Calculated properties

We ran LAK on r2SCAN geometries on a Zn atom (bonded to 4 O; 3.83 Å from the defect) at interstitial H (charge +1; as a hydroxyl; nearest metals Zn at 2.5 Å, Zn at 2.6 Å, In at 2.7 Å, In at 3.0 Å and Zn at 3.3 Å) in a-In–Ga–Zn–O with cation ratio In:Ga:Zn = 5:1:6 (remark: such values missed their lab check; a learned potential made the glass) and found that its QCC C_Q for Zn-67 is -24.1 MHz.

We ran HSE06 hybrid DFT on Sb on In's site beside a vacancy of Se in free-standing monolayer InSe (remark: not checked against measurements) and found that its formation energy when neutral (from solid Sb, solid In and solid Se) is 3.38 eV.

When rutile TiO2 with 2 Al for Ti and 1 O vacancy in 8 formula units (lowest arrangement found, (100) film at -2% biaxial strain, space group P1, the ideal rutile cell's axes, single domain at 0 K and fixed strain) is calculated with DFT-LDA (remark: the same calculation in r2SCAN+rVV10 missed its lab check; undoped rutile TiO2 comes out much too soft), the out-of-plane εr between E = −1 and +1 MV/cm is 35.1, the electric-field-induced polarisation at 1 MV/cm along the stiffer of the two film-normal directions is 2.82 μC/cm2 and the stored energy density at an out-of-plane field of 1 MV/cm in the stiffer direction is 1.39 J/cm³.

We ran ωB97M-V without VV10//ωB97X-D3(BJ) on gaseous SnMeF2 (name: difluoro(methyl)tin) (remark: not checked against measurements) and found that its α_iso (static, electronic) is 7.98 Å³.

We ran r2SCAN ΔSCF on r2SCAN+rVV10 geometries on a Br atom (bonded to Si of the surface) of reacted SiBr4 (split into Br3Si (on Si) and Br (on Si)) on bare (100)-oriented silicon surface with asymmetric dimers in a primitive (2×2) pattern (coverage 0.85 per nm²) (remark: its lab check passed, but had no case like this; other products may be lower) and found that its bromine 3d5/2 ionisation energy referred to the adsorbate-free surface's vacuum level after calibration against a single measured line is 74.17 eV.

When an inhibitor layer of (dimethylamino)trimethylsilane (bound by SiMe3(NMe2) → SiC3H9* + C2H6N*, opening a bond of the surface) on amorphous Si₃N₄ surface with 4.3 F atoms and 4.3 NH groups per nm² (1.16 nm² cell) is calculated with rev-vdW-DF2//r2SCAN+rVV10 (remark: r2SCAN+rVV10 missed its lab check on layers' densities and losses; another form might fill its gaps; one patch of a glass that a learned potential made; the slab has a lower form; this layer may not form), the maximum coverage before sites run out or added molecules gain over 0.6 eV less than the first is 0.9 molecules per nm².

We ran binary-encounter-Bethe (BEB) theory on Hartree-Fock orbitals with an ωB97M-V threshold on gaseous SiMe3(acac) (name: (acetylacetonato)trimethylsilane) (remark: not checked against measurements) and found that its ionization rate constant Kiz for Maxwellian electrons at Te = 2 eV is 4.3e-16 m³/s, its ionization rate constant Kiz for Maxwellian electrons at Te = 3 eV is 3.6e-15 m³/s, its ionization rate constant Kiz for Maxwellian electrons at Te = 5 eV is 2.6e-14 m³/s and its ionization rate constant Kiz for Maxwellian electrons at Te = 10 eV is 1.5e-13 m³/s.

When [Fe(H₂O)₆]³⁺(aq) + C₂H₃N(aq) ⇌ [Fe(C₂H₃N)(H₂O)₅]³⁺(aq) + H₂O (ligand, in any protonation state: acetonitrile) is calculated with PBE0-D3(BJ)/SMD//B3LYP-D4 with 12 explicit outer waters (remark: the same calculation in ωB97M-V/SMD missed its lab check; the method's mean absolute error on like measurements is 2.2 log units; a structure keeps a stray imaginary mode), the log10 K_assoc at T = 25 °C is -1.8.

We ran transition-state theory on r2SCAN+rVV10 on the reaction O-H* + GaMe3 → O-GaMe2* + CH4 (first ligand exchange) on hydroxylated monoclinic ZrO2(-111), with 2.3 terminal OH, 2.3 bridging OH and 2.3 H2O per nm² (1.33 nm² cell) (remark: this method missed its lab check on barriers; other bonds change too) and found that its base-10 logarithm of the rate constant (s⁻¹) at 100 °C, with the adsorbed state as the initial state is 4.0, its base-10 logarithm of the rate constant (s⁻¹) at 200 °C, with the adsorbed state as the initial state is 5.9, its base-10 logarithm of the rate constant (s⁻¹) at 300 °C, with the adsorbed state as the initial state is 7.2 and its base-10 logarithm of the rate constant (s⁻¹) at 400 °C, with the adsorbed state as the initial state is 8.0.

When the gas-phase reaction HfI4 + Si(OH)(OSiH3)3 → Hf(OH)I3 + SiI(OSiH3)3 (second reactant: a molecular model of a lone silanol; surface modeled: silica) is calculated with ωB97X-D3(BJ), the entropy change of the reaction at 298 K and 1 bar is 12.3 J/(mol K) and the ΔZPE of reaction is -3.4 kJ/mol.

When the dissociative attachment of a free electron to TaI₅ (gas phase, products TaI₄⁻ and I) is calculated with PBE0-D3(BJ)//ωB97X-D3(BJ) (remark: not checked against measurements), the thermochemical onset at 0 K is -0.39 eV.

We ran HSE06 hybrid DFT on an As-for-N substitution adjacent to a F-for-N substitution in wurtzite GaN (space group No. 186) (in its lowest form at each charge) (remark: not checked against measurements) and found that its change in charged-state formation energy at EF = VBM, q = +2, hydrostatic ΔV/V = -1.5% is 439 meV, its change in charged-state formation energy at EF = VBM, q = +2, hydrostatic ΔV/V = +1.5% is -430 meV, its formation energy at -2% (001) biaxial strain relative to the unstrained crystal, charge state +2, Fermi level at the valence band maximum is 1064 meV, its formation energy at +2% (001) biaxial strain relative to the unstrained crystal, charge state +2, Fermi level at the valence band maximum is -799 meV, its change in defect formation energy at -1% strain under uniaxial stress along [100] for charge state +2, most favorable orientation, Fermi level at the VBM is 239 meV and its change in defect formation energy at +1% strain under uniaxial stress along [100] for charge state +2, most favorable orientation, Fermi level at the VBM is -119 meV.

We ran DFT (PBEsol) on the band of the C-C stretch of CH bonded to two C and Hf (the higher in wavenumber of 2 such; 2 modes per cell) at the reacting site after the step O-H* + O-Hf(C5H5)(NMe2)2* → (O)2Hf(C5H5)(NMe2)* + HNMe2 (earlier: HfCp(NMe2)3 binds at O-H and loses NMe2 as HNMe2) on amorphous SiO₂ surface model (OH coverage = 4.1 nm⁻²) (1.5 nm² cell) (remark: one small patch, and a learned potential made the glass; the product may have lower forms) and found that its average bond length for the stretching mode is 1.420 angstrom.

When wurtzite AlN with 4.17% B on the cation sublattice ((0001) film at 0% biaxial strain, one quasi-random Al46B2N48 cell, uniform polarization reversal through the layered hexagonal structure) is calculated with r2SCAN+rVV10, the transition-state cell volume normalised by the number of cation sites is 18.45 Å³, the c/a ratio in the transition-state geometry is 1.455 and the calculated energy band gap (at the transition state) is 4.12 eV.

We ran r2SCAN+rVV10 on one Ne atom on free-standing pristine monolayer 1T-HfS2 (in its physisorption well) and found that its calculated zone-center energy gap in a periodic sheet of 48 atoms is 1.63 eV.

We ran r2SCAN-D4//ωB97X-D3(BJ) on the gas-phase dissociative electron attachment e⁻ + MoO2(Me-amd)2 → MoO2(Me-amd) + Me-amd⁻ (Me-amd: N,N'-dimethylacetamidinato) (remark: not checked against measurements) and found that its thermochemical onset at 0 K is 1.27 eV.